{"formula": "interstitial H in amorphous In-Ga-Zn oxide (In:Ga:Zn = 1:1:4)", "case": "Fermi level at the conduction band minimum, against ½H2", "xc": "DD-PBE0", "remark": "a learned potential made the glass; not checked against measurements", "sample-to-sample standard deviation of the lowest-energy-site formation energy, charge state +1 [eV]": 0.15, "sample-to-sample standard deviation of the defect formation energy at the lowest-energy site (q = -1, only hydride configurations counted at q = -1) [eV]": 0.23}
{"formula": "oxygen vacancy (V_O) in low-density amorphous InGaZnO4 (ρ = 5.24 g/cm³)", "case": "Fermi level at the conduction band minimum, against ½O2", "xc": "r2SCAN", "remark": "a learned potential made the glass; not checked against measurements", "sample-to-sample standard deviation of the lowest-energy-site formation energy, charge state +2 [eV]": 0.26, "sample-to-sample standard deviation of the lowest-energy-site formation energy, charge state 0 [eV]": 0.15}